γ-Bi2MoO6 by DFT-r2SCAN -> EFG Vzz (Mo) -18.7 ×10²¹ V/m², asymmetry parameter of the electric field gradient at Mo 0.31, unsigned quadrupole coupling constant (QCC) of Mo 9.94 MHz, highest Mo NQR frequency 2.93 MHz
2H-lead diiodide by r2SCAN+rVV10 -> EFG Vzz (Pb) 1.53 ×10²¹ V/m², asymmetry parameter of the electric field gradient at Pb 0.00, EFG Vzz (I) 1.06 ×10²¹ V/m², asymmetry parameter of the electric field gradient at I 0.00, unsigned quadrupole coupling constant (QCC) of I 17.7 MHz, highest I NQR frequency 5.30 MHz
triclinic Sr3La2Co4FeO15 (space group P1) by r2SCAN+U -> EFG Vzz (Fe) 0.49 ×10²¹ V/m², asymmetry parameter of the electric field gradient at Fe 0.45
orthorhombic Fe5Co6Ga (space group Immm) by DFT-r2SCAN -> EFG Vzz (Ga) -0.64 ×10²¹ V/m², asymmetry parameter of the electric field gradient at Ga 0.44, unsigned quadrupole coupling constant (QCC) of Ga 2.63 MHz, highest Ga NQR frequency 1.36 MHz
YMn4Si2 (space group Cmmm) by DFT-r2SCAN -> EFG Vzz (Y) -1.65 ×10²¹ V/m², asymmetry parameter of the electric field gradient at Y 0.42, EFG Vzz (Si) 2.49 ×10²¹ V/m², asymmetry parameter of the electric field gradient at Si 0.05
CrNiRh6 (space group P4/mmm) by DFT-r2SCAN -> EFG Vzz (Cr) -0.43 ×10²¹ V/m², asymmetry parameter of the electric field gradient at Cr 0.00, unsigned quadrupole coupling constant (QCC) of Cr 1.55 MHz, highest Cr NQR frequency 0.776 MHz, EFG Vzz (Ni) -0.19 ×10²¹ V/m², asymmetry parameter of the electric field gradient at Ni 0.00
monoclinic Cs3RbZn2Sn2 (space group Pm) by DFT-r2SCAN -> EFG Vzz (Rb) 0.95 ×10²¹ V/m², asymmetry parameter of the electric field gradient at Rb 0.68, unsigned quadrupole coupling constant (QCC) of Rb 3.07 MHz, highest Rb NQR frequency 1.65 MHz, EFG Vzz (Zn) -13.0 ×10²¹ V/m², asymmetry parameter of the electric field gradient at Zn 0.34
monoclinic Sr4PdAu (space group C2/c) by r2SCAN+rVV10 -> EFG Vzz (Pd) 0.78 ×10²¹ V/m², asymmetry parameter of the electric field gradient at Pd 0.95, unsigned quadrupole coupling constant (QCC) of Pd 12.5 MHz, highest Pd NQR frequency 3.33 MHz